First-principles data

compound, case, functional, remark, result
a-SiBCN containing 8 at.% H (Si28B24N54C8H10 cell), "reaction Si-N + H2 → Si-H + H-N of one molecule with one Si-N bond, at one 1.9 Å bond picked for a low product, with the attacked Si bonded to 3 N and 1 C, and the leaving N to 1 B and 2 Si at angles of 103° and 154° to the bond", transition-state theory on r²SCAN+rVV10, "not checked against measurements; the glass is a bond-switching model; other bonds change too; this glass's gap and easiest reactions may be those of defects; rough, as the saddle's unstable mode wasn't resolved; no tunnelling or back reaction", intrinsic rate constant at 400 °C with the molecule in place at the bond (log10 of the value in s⁻¹) 12.7; common logarithm of the rate per bond in s⁻¹ at sorption equilibrium with 1 bar of gas at 400 °C -6.3; intrinsic rate constant at 900 °C with the molecule in place at the bond (log10 of the value in s⁻¹) 12.9; common logarithm of the rate per bond in s⁻¹ at sorption equilibrium with 1 bar of gas at 900 °C -0.7
outward diffusion of H at the Ru/Si-terminated CsCl-type RuSi(110) surface, "the most weakly bound atom of an adsorbed layer of 9.6 H atoms/nm² (7 per cell), with the others left on the surface, from its most stable site up to 2.15 Å deep to that on the surface, no tunneling", rev-vdW-DF2 + harmonic transition-state theory, not checked against measurements, decadic logarithm of the 200 °C rate coefficient in s⁻¹ 12.9; decadic logarithm of the 300 °C rate coefficient in s⁻¹ 13.0; decadic logarithm of the 400 °C rate coefficient in s⁻¹ 13.0
gas-phase reaction CH3CHNH → CH3CN + H2, -, transition-state theory on ωB97M-V//PBE0-D3(BJ) with Lindemann falloff, this method missed its lab check on main-group rates, "log10 k(T, p) in s⁻¹ for T = 300 °C, p = 100 Pa, bath gas N2 -22.0"
outward diffusion of O at the Al-terminated Al3Ti(110) surface, "1.4 O atoms/nm², from its most stable site 2.15 to 5 Å deep to that up to 2.15 Å deep", RPBE + harmonic transition-state theory on rescaled rev-vdW-DF2 geometries and vibrations, not checked against measurements, decadic logarithm of the 200 °C rate coefficient in s⁻¹ 10.8; decadic logarithm of the 300 °C rate coefficient in s⁻¹ 11.1; decadic logarithm of the 400 °C rate coefficient in s⁻¹ 11.3